First-principles data

## CsPbTmBr6 (P312)
r2SCAN+rVV10 results
DOS effective mass m_d* of the conduction band: 2.4 mₑ
effective DOS N_c (T = 300 K): 9.5e+19 per cm³
CB1–CB2 separation: 0.11 eV
hole eff. mass: 6.8 mₑ
valence band DOS mass: 6.5 mₑ
effective density of states at the valence band edge at 300 K: 4.1e+20 per cm³

## MgPaUO6 (P-31c)
r2SCAN meta-GGA results
energy above hull (E_hull): 38 meV per atom
cohesive energy per atom: 6.90 eV per atom
density: 8.03 g/cm^3
formation energy with SOC: -3.529 eV per atom

## Pd9Au2Sb (P4/mmm)
r2SCAN meta-GGA results
calculated bandgap: 0.00 eV

## MnBa2F6 (#139)
r2SCAN+U results
in-plane (ab) electron effective mass: 0.60 mₑ
conduction-band effective mass along c: 0.63 mₑ